Within SevenNet-0 (machine-learned potential), a sheet of Hf2ZrV2Se10 [C2/m] (1 layer) (remark: doubtful: it includes the strain energy of another functional's geometry) is found to have an E_f of -1.0 eV/atom.